Computed values

Formula & Symmetry & Functional & Total magnetic moment per atom [μ_B/atom] \\
\hline
LiFeMo2O8 & P-1 & r2SCAN+U & 0.00 \\
RbLuS2 & R-3m & r2SCAN+rVV10 & 0.00 \\
K2BaPtSe5 & P21/m & r2SCAN+rVV10 & 0.00 \\
InCl & P63/mmc & DFT-PBE & 0.00 \\
ThS2 & P63mc & r2SCAN+rVV10 & 0.00 \\
Sc2TiIr5B2 & P4/mbm & DFT (r2SCAN) & 0.00 \\
KAg3Mn(CN)6 & P312 & DFT (r2SCAN) & 0.00 \\
YCoB4 & Imma & DFT (r2SCAN) & 0.13 \\
NiMo2S4 & P-1 & DFT (r2SCAN) & 0.00 \\
Pb2Cu(BO3)2 & C2/m & r2SCAN+rVV10 & 0.00 \\
K2NiOsO6 & Fm-3m & DFT (r2SCAN) & 0.00 \\
Na5LiSb2 & P4/nmm & r2SCAN+rVV10 & 0.00 \\
Na5ScO2F4 & P-3m1 & DFT (r2SCAN) & 0.00 \\
LuZn3 & P63/mmc & DFT (r2SCAN) & 0.00 \\
ScNi4As2 & P42/mnm & DFT (r2SCAN) & 0.00 \\
Sr3CoPdO5 & C2/c & r2SCAN+U & 0.00 \\
K2NaInP2 & Ibam & DFT (r2SCAN) & 0.00 \\
MgSc2O4 & Imma & DFT-PBE & 0.00 \\
CuSi4P3 & Pmm2 & DFT (r2SCAN) & 0.00 \\
SrFe3O5 & Cmcm & r2SCAN+U & 0.00 \\
SrIn2S4 & R-3m & hybrid DFT (HSE06) & 0.00 \\
Tl2SrO4 & Fd-3m & DFT (r2SCAN) & 0.00 \\
Rh3Sn & I4/mmm & DFT (r2SCAN) & 0.00 \\
RaHfO3 & Pm-3m & hybrid DFT (HSE06) & 0.00 \\
ordered Rb0.5K1.5O & P4/nmm & DFT (r2SCAN) & 0.00 \\
KNaS & Pnma & DFT-PBE & 0.00 \\
SrHBr & P4/nmm & DFT-PBE & 0.00 \\
Ti3N & P6322 & DFT-PBE & 0.00 \\
Ca3Fe2O6 & I4/mmm & DFT (r2SCAN) & 0.00 \\
Mn3CAs & I4/mcm & DFT (r2SCAN) & 0.38 \\
KYPdSn & F-43m & DFT (r2SCAN) & 0.00 \\
Au2ReCl6 & Fm-3m & DFT (r2SCAN) & 0.00 \\